Relaxed structures from a DFT study of F on Te's site in free-standing monolayer 2H-MoTe2

They can include metastable forms and reference structures, such as a clean host or a free molecule. Learned potentials proposed many of the starting structures, and made any amorphous part.

A slab (FMo36Te71, charge +2, net moment 1 μB), relaxed in r2SCAN+rVV10:
108
Lattice="21.2375 0 0 -10.6187 18.3922 0 0 0 20" pbc="T T F"
Te 3.738 1.884 8.092
Te 7.248 1.952 8.123
Te 1.724 5.333 8.11
Te 3.541 8.348 8.129
Te 17.696 2.043 8.221
Te 8.826 5.093 8.245
Te 7.054 8.158 8.248
Te -0.026 8.258 8.219
Te 1.755 11.298 8.249
Te 0.009 14.305 8.244
Te 3.551 14.322 8.245
Te -5.24 17.303 8.213
Te -1.719 17.323 8.244
Te 1.795 17.367 8.247
Te 8.844 17.368 8.21
Te 10.668 2.037 8.257
Te 14.177 2.052 8.255
Te -1.78 5.045 8.271
Te 5.183 5.032 8.286
Te 12.385 5.117 8.262
Te 15.918 5.104 8.267
Te -3.559 8.149 8.279
Te 10.605 8.166 8.271
Te 14.146 8.169 8.278
Te -5.335 11.225 8.265
Te -1.8 11.247 8.261
Te 8.855 11.232 8.259
Te 12.378 11.235 8.282
Te 5.328 11.277 8.258
Te -7.112 14.305 8.273
Te -3.547 14.273 8.264
Te 7.099 14.316 8.262
Te 10.612 14.305 8.264
Te -8.91 17.41 8.27
Te 5.316 17.374 8.252
Te 0.242 2.181 8.446
Mo 3.112 3.817 9.891
Mo 14.172 0.01 10.049
Mo 17.73 0.012 10.037
Mo 21.085 0.05 10.033
Mo 5.538 2.783 9.983
Mo 19.434 2.931 10.044
Mo 8.853 3.035 10.035
Mo 7.029 6.095 10.019
Mo -0.059 6.224 10.01
Mo 3.409 6.447 9.987
Mo 1.779 9.237 10.029
Mo 5.282 9.206 10.037
Mo 3.542 12.289 10.047
Mo 1.78 15.327 10.049
Mo 5.32 15.333 10.05
Mo -7.01 18.302 10.005
Mo -3.49 18.374 10.025
Mo 0.027 18.377 10.045
Mo 12.415 3.075 10.056
Mo 15.953 3.056 10.063
Mo 10.591 6.109 10.055
Mo 14.151 6.122 10.071
Mo 17.692 6.087 10.069
Mo -1.781 9.199 10.054
Mo 8.819 9.185 10.056
Mo 12.372 9.185 10.073
Mo 15.917 9.192 10.074
Mo -3.572 12.24 10.065
Mo -0.021 12.281 10.051
Mo 7.103 12.272 10.056
Mo 10.604 12.266 10.071
Mo 14.153 12.264 10.073
Mo -5.318 15.319 10.051
Mo -1.758 15.298 10.05
Mo 12.351 15.35 10.066
Mo 8.865 15.364 10.063
F -0.434 1.8 11.255
Te 5.144 5.006 11.672
Te 3.584 1.946 11.789
Te 10.645 2.037 11.835
Te -1.724 5.019 11.816
Te 8.792 5.087 11.83
Te 1.702 5.16 11.777
Te 7.033 8.131 11.828
Te 0 8.222 11.842
Te 1.76 11.277 11.837
Te 5.317 11.259 11.836
Te -3.546 14.291 11.849
Te 7.089 14.316 11.849
Te -5.259 17.344 11.839
Te -1.737 17.339 11.838
Te 1.791 17.368 11.848
Te 5.327 17.38 11.838
Te -8.908 17.478 11.801
Te 7.185 1.964 11.908
Te 14.17 2.043 11.856
Te 17.694 2.015 11.889
Te 12.37 5.108 11.862
Te 15.925 5.092 11.871
Te -3.54 8.148 11.855
Te 10.589 8.157 11.853
Te 14.146 8.166 11.871
Te 3.522 8.289 11.908
Te -5.328 11.231 11.879
Te -1.785 11.241 11.854
Te 8.841 11.224 11.865
Te 12.376 11.237 11.865
Te -7.104 14.325 11.856
Te 0.01 14.308 11.856
Te 3.55 14.319 11.852
Te 10.608 14.317 11.871
Te 8.822 17.386 11.894

A slab (FMo36Te71, charge +2, net moment 1 μB), relaxed in r2SCAN+rVV10:
108
Lattice="21.2375 0 0 -10.6187 18.3922 0 0 0 20" pbc="T T F"
Te -0.003 2.042 8.064
Te 10.617 2.048 8.332
Te 3.527 2.073 8.255
Te 7.073 2.055 8.318
Te 14.16 2.055 8.316
Te 17.706 2.073 8.253
Te -1.794 5.09 8.26
Te 1.79 5.089 8.261
Te 5.315 5.112 8.308
Te 8.848 5.114 8.332
Te 12.385 5.114 8.332
Te 15.918 5.112 8.309
Te -3.546 8.167 8.315
Te -0.003 8.164 8.289
Te 3.542 8.167 8.317
Te 7.083 8.174 8.334
Te 10.617 8.173 8.339
Te 14.15 8.174 8.334
Te -5.319 11.235 8.329
Te -1.777 11.234 8.321
Te 1.772 11.234 8.321
Te 5.314 11.236 8.329
Te 8.847 11.236 8.333
Te 12.386 11.236 8.333
Te -7.093 14.303 8.31
Te -3.547 14.306 8.323
Te -0.003 14.304 8.322
Te 3.542 14.306 8.322
Te 7.089 14.303 8.311
Te 10.616 14.294 8.313
Te -8.877 17.362 8.256
Te -5.321 17.373 8.296
Te -1.776 17.378 8.317
Te 1.771 17.377 8.317
Te 5.316 17.373 8.298
Te 8.874 17.363 8.254
Mo 3.487 0.035 10.048
Mo 17.749 0.035 10.048
Mo -0.003 0.106 9.985
Mo -1.677 3.009 9.987
Mo 1.671 3.008 9.988
Mo -0.001 6.077 10.049
Mo 7.057 0.008 10.106
Mo 14.174 0.012 10.105
Mo 5.271 3.067 10.099
Mo 8.839 3.073 10.125
Mo 12.395 3.072 10.125
Mo 15.963 3.065 10.099
Mo 3.53 6.103 10.1
Mo 7.068 6.125 10.127
Mo 10.617 6.128 10.136
Mo 14.164 6.127 10.127
Mo 17.704 6.105 10.099
Mo -1.764 9.172 10.106
Mo 1.758 9.172 10.106
Mo 5.305 9.186 10.125
Mo 8.849 9.198 10.136
Mo 12.384 9.197 10.136
Mo 15.929 9.185 10.125
Mo -7.086 12.274 10.125
Mo -3.55 12.259 10.12
Mo -0.001 12.252 10.116
Mo 3.544 12.26 10.12
Mo 7.082 12.273 10.125
Mo 10.616 12.262 10.127
Mo -5.336 15.334 10.106
Mo -1.775 15.337 10.116
Mo 1.77 15.336 10.116
Mo 5.331 15.332 10.105
Mo -8.865 15.352 10.098
Mo 8.862 15.355 10.098
Mo -0.002 18.388 10.12
F -0.003 2.039 11.106
Te 3.426 2.057 11.848
Te 17.808 2.057 11.848
Te -1.73 5.01 11.842
Te 1.726 5.01 11.843
Te -8.916 17.459 11.843
Te 8.912 17.46 11.844
Te 7.043 2.047 11.904
Te 10.617 2.042 11.917
Te 14.19 2.048 11.905
Te 5.286 5.095 11.913
Te 8.838 5.106 11.93
Te 12.395 5.106 11.931
Te 15.947 5.095 11.911
Te -3.525 8.145 11.907
Te -0.003 8.108 11.884
Te 3.521 8.145 11.906
Te 7.071 8.17 11.928
Te 10.616 8.173 11.936
Te 14.162 8.17 11.928
Te -5.314 11.238 11.92
Te -1.772 11.221 11.907
Te 1.768 11.221 11.907
Te 5.309 11.239 11.919
Te 8.845 11.249 11.929
Te 12.388 11.249 11.929
Te -7.102 14.334 11.911
Te -3.556 14.317 11.905
Te -0.003 14.304 11.909
Te 3.552 14.317 11.906
Te 7.099 14.333 11.91
Te 10.616 14.328 11.907
Te -5.37 17.402 11.876
Te -1.79 17.38 11.911
Te 1.785 17.38 11.91
Te 5.366 17.402 11.874

A slab (FMo36Te71, charge -2, net moment 1 μB), relaxed in r2SCAN+rVV10:
108
Lattice="21.2375 0 0 -10.6187 18.3922 0 0 0 20" pbc="T T F"
Te 0.092 2.094 7.984
Te 3.615 2.027 8.226
Te 1.789 5.169 8.239
Te 5.327 5.119 8.334
Te 7.107 2.033 8.361
Te 10.631 2.042 8.389
Te 14.165 2.045 8.38
Te 17.754 2.111 8.432
Te -1.81 4.996 8.445
Te 8.864 5.111 8.391
Te 12.399 5.111 8.424
Te 15.915 5.128 8.385
Te -3.545 8.169 8.397
Te -0.02 8.172 8.352
Te 3.542 8.2 8.362
Te 7.087 8.187 8.393
Te 10.629 8.183 8.414
Te 14.168 8.187 8.431
Te -5.306 11.244 8.415
Te -1.774 11.233 8.411
Te 1.767 11.247 8.387
Te 5.312 11.249 8.391
Te 12.4 11.247 8.433
Te 8.853 11.25 8.424
Te -7.084 14.306 8.396
Te -3.542 14.303 8.41
Te 0.004 14.305 8.39
Te 3.553 14.314 8.402
Te 7.084 14.311 8.382
Te 10.63 14.293 8.389
Te -8.948 17.392 8.432
Te -5.313 17.352 8.351
Te -1.76 17.362 8.384
Te 1.787 17.375 8.402
Te 5.342 17.387 8.368
Te 8.946 17.397 8.44
Mo 1.771 3.039 9.882
Mo 3.543 0.036 10.102
Mo -0.013 0.434 10.109
Mo -1.423 2.801 10.11
Mo 5.301 3.066 10.106
Mo 0.025 6.11 10.107
Mo 3.54 6.122 10.107
Mo 10.618 0.004 10.183
Mo 14.194 0.006 10.182
Mo 17.714 0.014 10.155
Mo 12.395 3.04 10.194
Mo 8.852 3.059 10.175
Mo 15.871 3.12 10.183
Mo 7.073 6.126 10.164
Mo 10.614 6.135 10.2
Mo 14.172 6.137 10.212
Mo 17.639 6.147 10.198
Mo -5.286 9.212 10.215
Mo -1.763 9.17 10.187
Mo 1.753 9.186 10.159
Mo 5.301 9.201 10.176
Mo 8.849 9.194 10.201
Mo 12.391 9.2 10.218
Mo -7.055 12.28 10.215
Mo -3.54 12.261 10.204
Mo 0.006 12.267 10.188
Mo 3.541 12.257 10.185
Mo 7.059 12.278 10.196
Mo 10.624 12.277 10.212
Mo -5.324 15.344 10.185
Mo -1.759 15.329 10.187
Mo 1.77 15.326 10.186
Mo 8.863 15.261 10.184
Mo 12.38 15.277 10.197
Mo 5.332 15.352 10.182
Mo -3.549 18.382 10.157
F -0.339 1.856 11.707
Te 3.42 2.075 11.847
Te 1.739 4.97 11.834
Te 7.035 2.046 11.934
Te 17.789 2.089 11.895
Te -1.715 4.953 11.862
Te 5.277 5.088 11.921
Te 0.009 8.104 11.948
Te 3.517 8.131 11.937
Te -5.358 17.413 11.944
Te 8.945 17.441 11.888
Te -8.936 17.499 11.871
Te 10.61 2.039 11.981
Te 14.176 2.036 11.994
Te 8.83 5.1 11.971
Te 12.389 5.098 11.983
Te 15.931 5.108 12.016
Te -3.516 8.159 12.007
Te 7.061 8.161 11.97
Te 10.614 8.173 12.001
Te 14.172 8.181 12.003
Te -5.296 11.25 12.011
Te -1.756 11.222 11.977
Te 1.769 11.218 11.968
Te 5.299 11.233 11.983
Te 8.838 11.248 11.986
Te 12.398 11.254 12.001
Te -7.078 14.337 12.006
Te -3.544 14.325 11.977
Te 0.005 14.307 11.983
Te 3.555 14.315 11.967
Te 7.082 14.325 11.996
Te 10.621 14.318 12.013
Te -1.784 17.38 11.967
Te 1.788 17.378 11.965
Te 5.365 17.401 11.976

A slab (FMo36Te71, charge -2, net moment 1 μB), relaxed in r2SCAN+rVV10:
108
Lattice="21.2375 0 0 -10.6187 18.3922 0 0 0 20" pbc="T T F"
Te 17.53 2.004 8.078
Te -1.805 5.218 8.131
Te 3.595 2.008 8.232
Te 14.078 2.022 8.249
Te -0.086 2.106 8.247
Te -8.791 17.352 8.225
Te 7.091 2.032 8.292
Te 10.594 2.032 8.292
Te 1.754 5.026 8.306
Te 5.3 5.094 8.308
Te 8.835 5.112 8.304
Te 12.363 5.114 8.284
Te 15.909 5.111 8.28
Te 3.534 8.149 8.308
Te -3.553 8.223 8.262
Te 0.002 8.193 8.274
Te 7.07 8.176 8.32
Te 10.605 8.189 8.316
Te 14.144 8.193 8.29
Te 1.776 11.234 8.304
Te 5.316 11.243 8.323
Te -5.313 11.252 8.303
Te -1.766 11.252 8.289
Te 8.849 11.263 8.327
Te 12.38 11.257 8.31
Te -7.072 14.304 8.307
Te -3.528 14.295 8.29
Te 0.002 14.293 8.298
Te 3.541 14.294 8.304
Te 7.104 14.34 8.306
Te 10.625 14.34 8.316
Te -5.269 17.345 8.285
Te 1.742 17.347 8.276
Te 5.267 17.348 8.257
Te -1.763 17.351 8.286
Te 8.922 17.471 8.338
Mo 19.138 3.171 9.843
Mo 0.237 0.064 10.041
Mo 17.606 0.075 10.016
Mo 1.852 2.903 10.031
Mo 15.875 2.999 10.012
Mo -0.052 6.139 10.034
Mo -3.512 6.173 10.021
Mo 5.312 3.025 10.083
Mo 8.841 3.062 10.09
Mo 12.359 3.064 10.073
Mo 3.524 6.098 10.09
Mo 7.069 6.121 10.102
Mo 10.607 6.132 10.094
Mo 14.13 6.144 10.063
Mo -5.315 9.204 10.082
Mo -1.774 9.213 10.071
Mo 1.765 9.187 10.089
Mo 5.297 9.188 10.108
Mo 8.838 9.208 10.111
Mo 12.385 9.212 10.099
Mo -7.081 12.265 10.1
Mo -3.53 12.266 10.091
Mo 0.001 12.256 10.092
Mo 3.535 12.259 10.102
Mo 7.081 12.295 10.109
Mo 10.629 12.291 10.11
Mo -5.284 15.314 10.089
Mo -1.768 15.316 10.09
Mo 1.763 15.322 10.088
Mo 5.31 15.334 10.085
Mo -8.823 15.367 10.094
Mo 8.868 15.374 10.095
Mo -7.044 18.369 10.062
Mo -3.515 18.378 10.083
Mo -0.009 18.373 10.083
Mo 3.496 18.377 10.059
F 0.38 1.873 11.212
Te 14.141 2.035 11.849
Te 17.688 2.065 11.83
Te -1.771 5.04 11.804
Te 1.695 4.984 11.796
Te 15.947 5.083 11.784
Te 5.304 17.398 11.849
Te 8.915 17.559 11.763
Te 3.56 1.99 11.898
Te 7.084 2.028 11.88
Te 10.613 2.034 11.874
Te 5.284 5.078 11.878
Te 8.842 5.103 11.889
Te 12.391 5.106 11.871
Te -0.018 8.144 11.857
Te 3.514 8.137 11.886
Te -3.534 8.158 11.859
Te 7.066 8.168 11.897
Te 10.616 8.178 11.889
Te 14.162 8.166 11.875
Te -5.303 11.236 11.881
Te -1.768 11.229 11.882
Te 1.766 11.224 11.887
Te 5.309 11.246 11.893
Te 8.849 11.266 11.896
Te 12.389 11.252 11.899
Te -7.068 14.314 11.882
Te -3.528 14.297 11.891
Te 0.003 14.296 11.883
Te 3.544 14.314 11.882
Te 7.098 14.365 11.889
Te 10.626 14.363 11.889
Te -8.786 17.398 11.922
Te -5.288 17.361 11.871
Te -1.763 17.357 11.885
Te 1.764 17.365 11.877

A slab (FMo36Te71, charge -2, net moment 3 μB), relaxed in r2SCAN+rVV10:
108
Lattice="21.2375 0 0 -10.6187 18.3922 0 0 0 20" pbc="T T F"
Te 0 2.041 8.121
Te 3.571 2.043 8.186
Te 17.668 2.043 8.188
Te 0 8.208 8.237
Te -8.803 17.337 8.159
Te 8.804 17.337 8.159
Te 7.085 2.045 8.279
Te 10.619 2.042 8.288
Te 14.153 2.044 8.279
Te -1.758 5.1 8.269
Te 1.759 5.1 8.269
Te 5.305 5.104 8.277
Te 8.849 5.107 8.288
Te 12.389 5.107 8.288
Te 15.933 5.104 8.278
Te -3.529 8.176 8.277
Te 3.53 8.177 8.276
Te 7.074 8.168 8.289
Te 10.619 8.17 8.292
Te 14.164 8.168 8.289
Te -5.302 11.234 8.284
Te -1.768 11.246 8.279
Te 1.769 11.246 8.28
Te 5.302 11.234 8.284
Te 8.846 11.234 8.28
Te 12.392 11.234 8.28
Te -7.062 14.289 8.252
Te -3.527 14.301 8.268
Te 0.001 14.308 8.279
Te 3.528 14.301 8.268
Te 7.063 14.289 8.253
Te 10.619 14.306 8.256
Te -5.288 17.362 8.257
Te -1.761 17.368 8.274
Te 1.762 17.369 8.275
Te 5.289 17.363 8.257
Mo 10.619 18.343 9.851
Mo 3.539 0.022 10.007
Mo 17.699 0.021 10.008
Mo 1.82 2.985 9.972
Mo 19.419 2.988 9.974
Mo -0.001 6.21 10.044
Mo -8.829 15.343 10.018
Mo 8.83 15.343 10.018
Mo 5.281 3.038 10.054
Mo 15.956 3.038 10.055
Mo 8.85 3.065 10.078
Mo 12.388 3.064 10.078
Mo -3.537 6.131 10.056
Mo 3.538 6.132 10.055
Mo 7.076 6.121 10.075
Mo 10.619 6.126 10.083
Mo 14.162 6.121 10.076
Mo -5.3 9.191 10.075
Mo -1.749 9.203 10.066
Mo 1.75 9.202 10.066
Mo 5.3 9.191 10.074
Mo 8.845 9.193 10.078
Mo 12.393 9.193 10.078
Mo -7.076 12.267 10.066
Mo -3.533 12.27 10.071
Mo 0 12.269 10.071
Mo 3.535 12.27 10.071
Mo 7.076 12.266 10.066
Mo 10.619 12.267 10.059
Mo -5.301 15.317 10.05
Mo -1.77 15.329 10.07
Mo 1.771 15.329 10.07
Mo 5.302 15.318 10.051
Mo -3.53 18.387 10.06
Mo 0 18.387 10.075
Mo 3.531 18.387 10.061
F -0.002 2.449 11.11
Te 17.752 2.017 11.85
Te -1.733 5.037 11.784
Te 1.733 5.035 11.781
Te 5.282 5.089 11.848
Te 15.955 5.089 11.849
Te -7.092 14.331 11.84
Te 7.093 14.331 11.841
Te 10.619 14.349 11.81
Te -5.337 17.379 11.822
Te 5.337 17.378 11.823
Te -8.904 17.455 11.769
Te 8.905 17.455 11.769
Te 3.486 2.016 11.85
Te 7.058 2.038 11.851
Te 10.619 2.039 11.868
Te 14.18 2.038 11.853
Te 8.841 5.105 11.872
Te 12.396 5.105 11.873
Te -3.519 8.16 11.856
Te 0 8.183 11.879
Te 3.52 8.16 11.856
Te 7.069 8.168 11.866
Te 10.619 8.175 11.87
Te 14.169 8.168 11.867
Te -5.307 11.243 11.859
Te -1.768 11.242 11.862
Te 1.769 11.242 11.861
Te 5.308 11.242 11.859
Te 8.851 11.252 11.858
Te 12.387 11.252 11.858
Te -3.544 14.312 11.86
Te 0 14.309 11.863
Te 3.545 14.312 11.86
Te -1.776 17.37 11.864
Te 1.776 17.37 11.864

A slab (FMo36Te71, charge -2, net moment 1 μB), relaxed in r2SCAN+rVV10:
108
Lattice="21.2375 0 0 -10.6187 18.3922 0 0 0 20" pbc="T T F"
Te 0.005 2.032 8.123
Te -8.781 17.319 8.132
Te 8.816 17.343 8.14
Te 3.576 2.031 8.178
Te 17.714 2.083 8.227
Te -1.802 5.127 8.222
Te -0.008 8.194 8.242
Te -7.053 14.28 8.241
Te 7.064 14.291 8.246
Te 10.622 14.303 8.249
Te 7.086 2.043 8.285
Te 10.625 2.045 8.294
Te 14.164 2.052 8.277
Te 1.733 5.076 8.282
Te 5.294 5.096 8.279
Te 8.842 5.104 8.288
Te 12.381 5.109 8.295
Te 15.914 5.115 8.282
Te -3.542 8.18 8.285
Te 3.526 8.166 8.264
Te 7.067 8.162 8.291
Te 10.611 8.169 8.294
Te 14.152 8.173 8.284
Te -5.303 11.233 8.281
Te -1.767 11.246 8.271
Te 1.768 11.239 8.28
Te 5.302 11.231 8.281
Te 8.841 11.232 8.272
Te 12.389 11.232 8.275
Te -3.519 14.297 8.267
Te 0.008 14.308 8.279
Te 3.537 14.306 8.266
Te -5.278 17.356 8.254
Te -1.754 17.369 8.274
Te 1.773 17.375 8.28
Te 5.31 17.382 8.261
Mo 10.655 18.316 9.832
Mo 3.538 0.009 10
Mo 17.738 0.035 10.006
Mo 1.812 2.929 9.971
Mo -1.743 3.109 9.986
Mo -0.084 6.168 10.032
Mo -8.815 15.342 10.005
Mo -5.299 15.31 10.045
Mo 5.313 15.327 10.046
Mo 8.833 15.353 10.005
Mo 14.166 0.009 10.062
Mo 5.268 3.03 10.055
Mo 8.851 3.067 10.081
Mo 12.399 3.065 10.082
Mo 15.952 3.058 10.059
Mo 3.526 6.132 10.051
Mo 7.067 6.111 10.077
Mo 10.607 6.124 10.085
Mo 14.151 6.136 10.079
Mo 17.698 6.122 10.061
Mo -1.753 9.209 10.063
Mo 1.757 9.183 10.06
Mo 5.289 9.185 10.071
Mo 8.836 9.197 10.076
Mo 12.387 9.196 10.077
Mo 15.92 9.194 10.074
Mo -7.077 12.265 10.06
Mo -3.53 12.264 10.067
Mo -0.002 12.265 10.067
Mo 3.538 12.269 10.066
Mo 7.078 12.267 10.059
Mo 10.615 12.263 10.051
Mo -1.764 15.33 10.068
Mo 1.781 15.329 10.068
Mo -3.526 18.381 10.061
Mo 0.004 18.388 10.077
F -0.043 2.459 11.132
Te 7.056 2.035 11.849
Te 17.795 2.056 11.81
Te 1.71 5.01 11.751
Te -1.764 5.082 11.84
Te 5.267 5.082 11.846
Te -3.531 8.171 11.847
Te 1.77 11.232 11.849
Te -7.09 14.326 11.835
Te 7.101 14.336 11.831
Te 10.623 14.349 11.793
Te -8.89 17.439 11.764
Te -5.333 17.369 11.817
Te 5.362 17.393 11.814
Te 8.932 17.457 11.76
Te 3.486 1.993 11.855
Te 10.624 2.04 11.869
Te 14.19 2.043 11.861
Te 8.833 5.103 11.877
Te 12.388 5.108 11.873
Te 15.937 5.1 11.854
Te -0.007 8.162 11.859
Te 3.515 8.151 11.858
Te 7.061 8.165 11.861
Te 10.61 8.178 11.867
Te 14.156 8.177 11.872
Te -5.31 11.246 11.855
Te -1.767 11.242 11.862
Te 5.309 11.242 11.852
Te 8.848 11.255 11.854
Te 12.382 11.256 11.853
Te -3.54 14.309 11.854
Te 0.008 14.308 11.858
Te 3.557 14.315 11.854
Te -1.77 17.368 11.865
Te 1.788 17.373 11.86

A slab (FMo36Te71, charge -2, net moment 3 μB), relaxed in HSE06:
108
Lattice="21.0747 0 0 -10.5374 18.2512 0 0 0 20" pbc="T T F"
Te 0 2.011 8.117
Te -8.72 17.196 8.128
Te 8.72 17.196 8.129
Te 3.558 2.019 8.158
Te 17.516 2.018 8.158
Te 0 8.173 8.205
Te -7.001 14.173 8.226
Te -3.497 14.194 8.248
Te 3.497 14.194 8.248
Te 7.001 14.173 8.226
Te 10.537 14.194 8.236
Te -5.24 17.227 8.237
Te 5.24 17.226 8.237
Te 7.036 2.027 8.258
Te 10.537 2.026 8.268
Te 14.039 2.027 8.258
Te -1.725 5.063 8.281
Te 1.725 5.063 8.281
Te 5.26 5.063 8.256
Te 8.782 5.066 8.264
Te 12.293 5.066 8.263
Te 15.814 5.063 8.256
Te -3.494 8.121 8.256
Te 3.494 8.121 8.256
Te 7.013 8.103 8.271
Te 10.537 8.105 8.269
Te 14.062 8.103 8.27
Te -5.258 11.149 8.26
Te 5.258 11.149 8.261
Te 8.776 11.144 8.253
Te 12.299 11.144 8.253
Te -1.753 11.17 8.265
Te 1.753 11.169 8.265
Te 0 14.204 8.26
Te -1.745 17.237 8.254
Te 1.745 17.236 8.254
Mo 10.537 18.163 9.819
Mo 3.522 0.012 9.983
Mo 17.552 0.012 9.983
Mo 1.833 2.933 9.956
Mo 19.241 2.933 9.956
Mo 5.247 3.007 10.027
Mo 15.827 3.007 10.026
Mo -3.52 6.096 10.028
Mo 3.521 6.096 10.029
Mo 7.025 6.067 10.047
Mo 14.05 6.067 10.046
Mo 0 6.241 10.038
Mo -5.252 9.128 10.046
Mo -1.731 9.147 10.046
Mo 1.731 9.147 10.047
Mo 5.252 9.127 10.047
Mo 8.777 9.124 10.047
Mo 12.298 9.123 10.047
Mo -7.022 12.169 10.035
Mo -3.51 12.183 10.045
Mo 0 12.189 10.05
Mo 3.51 12.183 10.045
Mo 7.022 12.169 10.035
Mo 10.537 12.164 10.025
Mo -8.749 15.222 9.985
Mo -5.26 15.196 10.023
Mo -1.754 15.216 10.045
Mo 1.754 15.216 10.046
Mo 5.26 15.196 10.023
Mo 8.749 15.222 9.985
Mo -3.497 18.245 10.035
Mo 0 18.246 10.05
Mo 3.497 18.245 10.035
Mo 8.784 3.043 10.051
Mo 12.291 3.043 10.051
Mo 10.537 6.076 10.053
F 0 2.489 11.081
Te -1.724 5.006 11.731
Te 1.723 5.006 11.731
Te -8.829 17.306 11.733
Te 8.829 17.306 11.733
Te 3.482 1.99 11.832
Te 7.008 2.022 11.819
Te 10.537 2.025 11.835
Te 14.066 2.022 11.819
Te 17.592 1.99 11.832
Te 5.241 5.048 11.814
Te 15.833 5.048 11.813
Te 8.775 5.066 11.839
Te 12.3 5.066 11.839
Te -3.492 8.103 11.825
Te 3.492 8.103 11.826
Te 7.012 8.103 11.825
Te 10.537 8.112 11.831
Te 14.063 8.103 11.825
Te -5.268 11.158 11.826
Te -1.758 11.169 11.831
Te 1.758 11.169 11.831
Te 5.268 11.158 11.826
Te 8.784 11.164 11.821
Te 12.291 11.164 11.821
Te -7.037 14.215 11.805
Te -3.517 14.206 11.828
Te 0 14.208 11.836
Te 3.517 14.206 11.828
Te 7.037 14.215 11.806
Te 10.537 14.236 11.763
Te -5.289 17.239 11.791
Te -1.76 17.239 11.835
Te 1.76 17.239 11.835
Te 5.288 17.239 11.791
Te 0 8.163 11.883

A slab (FMo36Te71, charge -2, net moment 1 μB), relaxed in HSE06:
108
Lattice="21.0747 0 0 -10.5374 18.2512 0 0 0 20" pbc="T T F"
Te 17.38 1.976 8.075
Te -1.784 5.193 8.135
Te 3.589 1.985 8.232
Te 13.961 2 8.244
Te -8.706 17.217 8.231
Te 7.045 2.015 8.295
Te 10.514 2.015 8.291
Te -0.07 2.087 8.273
Te 1.747 4.982 8.328
Te 5.266 5.054 8.312
Te 8.773 5.073 8.302
Te 12.27 5.075 8.281
Te 15.791 5.069 8.283
Te 0.009 8.144 8.268
Te 3.512 8.089 8.308
Te 7.02 8.114 8.32
Te 10.528 8.127 8.313
Te 14.04 8.132 8.287
Te -3.522 8.167 8.258
Te 1.768 11.149 8.305
Te -5.267 11.168 8.3
Te -1.748 11.168 8.289
Te 5.28 11.158 8.323
Te 8.786 11.179 8.326
Te 12.29 11.173 8.306
Te -7.01 14.193 8.308
Te -3.494 14.184 8.29
Te 0.005 14.181 8.298
Te 3.515 14.183 8.304
Te 7.051 14.23 8.306
Te 10.549 14.234 8.319
Te -5.217 17.208 8.29
Te -1.746 17.215 8.287
Te 1.726 17.21 8.275
Te 5.217 17.207 8.255
Te 8.861 17.343 8.355
Mo 18.967 3.151 9.84
Mo 17.452 0.059 10.015
Mo 1.879 2.858 10.043
Mo 15.734 2.97 10.004
Mo -3.488 6.139 10.014
Mo -0.045 6.124 10.032
Mo 0.264 0.047 10.054
Mo 5.285 3.001 10.083
Mo 8.78 3.04 10.084
Mo 12.264 3.039 10.064
Mo 3.512 6.06 10.088
Mo 7.025 6.074 10.096
Mo 10.528 6.085 10.084
Mo 14.022 6.097 10.053
Mo -5.269 9.137 10.073
Mo -1.756 9.147 10.065
Mo 1.759 9.12 10.084
Mo 5.261 9.119 10.101
Mo 8.776 9.139 10.101
Mo 12.294 9.144 10.088
Mo -7.022 12.169 10.092
Mo -3.499 12.172 10.084
Mo 0.005 12.162 10.086
Mo 3.513 12.166 10.096
Mo 7.031 12.201 10.102
Mo 10.554 12.195 10.102
Mo -8.744 15.245 10.091
Mo -5.235 15.191 10.085
Mo -1.749 15.197 10.084
Mo 1.751 15.203 10.082
Mo 5.269 15.212 10.079
Mo 8.8 15.249 10.092
Mo -6.97 18.225 10.066
Mo -3.478 18.236 10.08
Mo -0.007 18.23 10.077
Mo 3.459 18.234 10.052
F 0.406 1.842 11.214
Te 14.024 2.015 11.839
Te 17.531 2.043 11.821
Te -1.76 5.021 11.791
Te 1.693 4.955 11.784
Te 15.825 5.043 11.765
Te -3.505 8.102 11.847
Te 5.25 17.258 11.843
Te 8.843 17.417 11.755
Te 3.568 1.965 11.909
Te 7.043 2.012 11.87
Te 10.536 2.017 11.86
Te 5.255 5.041 11.867
Te 8.783 5.065 11.876
Te 12.299 5.067 11.855
Te -0.012 8.098 11.855
Te 3.495 8.08 11.877
Te 7.019 8.107 11.881
Te 10.54 8.116 11.871
Te 14.057 8.104 11.857
Te -5.259 11.149 11.867
Te -1.751 11.145 11.869
Te 1.758 11.141 11.875
Te 5.274 11.161 11.879
Te 8.787 11.18 11.881
Te 12.299 11.165 11.884
Te -7.006 14.197 11.871
Te -3.494 14.183 11.879
Te 0.007 14.185 11.871
Te 3.518 14.202 11.869
Te 7.043 14.252 11.879
Te 10.55 14.25 11.875
Te -8.692 17.248 11.925
Te -5.229 17.219 11.864
Te -1.742 17.221 11.874
Te 1.748 17.229 11.866
